[r2SCAN+rVV10//rev-vdW-DF2] decomposition of surface-bound NHNH to 2 surface-bound NH fragments on the Ni(111) facet (remark: not checked against measurements): reaction energy relative to isolated adsorbed species, without coadsorbate interactions = -1.72 eV
[r2SCAN] amorphous phase of In-Ga-Zn-O with 2:1:3 cation stoichiometry, Zn atom (bonded to 4 O; 2.32 Å from the defect) at an O vacancy holding one H (charge -1; as H on metal; the missing O was bonded to 2 In and 2 Zn; nearest metals Zn at 1.9 Å, In at 1.9 Å, Zn at 2.3 Å, In at 2.6 Å and Zn at 3.7 Å) (remark: such values missed their lab check; a learned potential made the glass; it may ionize in a larger cell; metals trap two of the electrons, and in HSE06 such forms are almost never as stable as charge +1): ⁶⁷Zn quadrupolar coupling constant C_Q = -14.0 MHz, η (EFG) = 0.21
[ωB97X-D3(BJ)] gaseous Si(NH2)(OMe)2, name: amidodimethoxosilicon: r(Si-N) = 1.721 angstrom, r(Si-O) (center to ligand) = 1.651 angstrom, smallest angle subtended at silicon by its nitrogen and oxygen neighbours = 103 degrees, largest nitrogen–silicon–oxygen bond angle = 110 degrees, angle between two Si–O bonds = 112 degrees
[rev-vdW-DF2] adatom of Au on the S face of free-standing Janus 2H-WSSe monolayer (remark: not checked against measurements): neutral defect formation energy referenced to fcc Au = 2.50 eV
[rev-vdW-DF2] monoclinic Cu2P7 [C2/m] (remark: not checked against measurements): ΔG_f(200 °C) in the harmonic approximation, relative to solid Cu and black P = -0.106 eV/atom, ΔG_f(300 °C) in the harmonic approximation, relative to solid Cu and black P = -0.104 eV/atom, ΔG_f(400 °C) in the harmonic approximation, relative to solid Cu and black P = -0.103 eV/atom
[transition-state theory on r2SCAN+rVV10] amorphous TiO2 with 4.1 OH per nm², dicarbonyl(methylcyclopentadienyl)(nitrosyl)molybdenum adsorbed, 1.46 nm² cell (remark: not checked against measurements; one patch of a glass that a learned potential made): Arrhenius E_des for intact molecular desorption at 250 °C = 0.90 eV, log10 A (s⁻¹), molecular desorption, 250 °C = 18.2, log10 of the rate coefficient for molecular desorption in s⁻¹ at 150 °C = 7.4, log10 of the rate coefficient for molecular desorption in s⁻¹ at 250 °C = 9.5, log10 of the rate coefficient for molecular desorption in s⁻¹ at 350 °C = 10.9, log10 of the rate coefficient for molecular desorption in s⁻¹ at 450 °C = 11.9
[r2SCAN] amorphous InGaZnO4 of low density (4.75 g/cm³), O atom (bonded to 1 In, 2 Ga and 1 Zn; 2.76 Å from the defect) at an O vacancy holding one H (charge -1; as H on metal; the missing O was bonded to 1 In, 1 Ga and 2 Zn; nearest metals Zn at 1.7 Å, Ga at 2.0 Å, Zn at 2.3 Å, In at 2.5 Å and Zn at 3.2 Å) (remark: not checked against measurements; a learned potential made the glass; it may ionize in a larger cell; metals trap two of the electrons, and in HSE06 such forms are almost never as stable as charge +1; without the cell's charged background, about 0.2 eV higher per unit of positive charge; with the core hole its sign may differ): ΔE_B(O 1s, initial state) with respect to the pristine-film O average = 0.13 eV, initial-state ΔBE(O 1s) vs. the same atom without the defect = -0.17 eV
[rev-vdW-DF2] the reaction AlClF* → AlCl* + F* on Al-terminated Al3Ta(110): Al-F bond length in the transition state (breaking bond) = 2.46 angstrom, ν‡ (magnitude of the imaginary frequency, fixed slab) = 118 cm-1, net atomic Bader charges summed over the adsorbate in the transition state = -0.78 e, zero-point energy correction to the forward activation energy = -0.03 eV
[r2SCAN] amorphous In-Ga-Zn oxide (In:Ga:Zn = 1:2:1), O atom (bonded to 2 In and 1 Ga; to 2 In and 2 Ga without the defect; 3.34 Å from the defect) at an O vacancy (charge +2; the missing O was bonded to 1 In, 2 Ga and 1 Zn; nearest metals Ga at 2.4 Å, Zn at 2.5 Å, In at 2.5 Å, Ga at 2.8 Å and Ga at 3.6 Å) (remark: such values missed their lab check; a learned potential made the glass): electric quadrupole coupling constant C_Q of the O-17 nucleus = -1.82 MHz, η (EFG) = 0.85
[RPBE on rescaled r2SCAN geometries] cubic nickel monoaluminide [Pm-3m], unsupported (110) film with a thickness of 3.04 nm, made, 15 ML thick (remark: not checked against measurements): energy per atom relative to the bulk crystal at 0 K = 0.072 eV/atom, excess energy per unit nominal surface area at 0 K = 1.44 J m⁻²
[LDA on r2SCAN+rVV10 geometries] freestanding (101)-oriented ZrO2 thin film 8 cation layers thick, cut from the ferroelectric orthorhombic Pca2_1 phase, in-plane lattice biaxially strained by +1.5%, c is the polar axis, negative face decorated with H⁺ and positive face with OH⁻, each at 1 per 38 Å² (remark: not checked against measurements): γ_surf (mean of both faces, relative to the equally strained crystal and free H2O at 0 K) = 1.28 J m⁻², energy relative to the bulk monoclinic (P21/c) phase without strain and free H2O at 0 K = 458.2 meV per cation, E_bulk(parent crystal, same strain) − E_bulk(monoclinic P21/c, unstrained) = 77.5 meV per cation, H2O adsorption energy per pair of charges placed on the faces, relative to the clean slab (negative if exothermic) = -3.103 eV
[r2SCAN with semicore states] amorphous phase of In-Ga-Zn-O with 1:1:2 cation stoichiometry, O atom (bonded to 2 In and 2 Zn at 1.99 to 2.31 Å), defect-free quenched configuration #5 (remark: such values missed their lab check; a learned potential made the glass): electric quadrupole coupling constant C_Q of the O-17 nucleus = 1.34 MHz